Calculated properties

| Compound | Space group | Case | Method | Theoretical VBM–CBM gap [eV] |
|---|---|---|---|---|
| tetragonal W-Al compound WAl2 | I41/amd | at 4 GPa | GGA-PBE | 0.00 |
| tetragonal beryllium cadmium sulfide Be4CdS5 | I-4m2 | - | HSE06 hybrid DFT | 3.81 |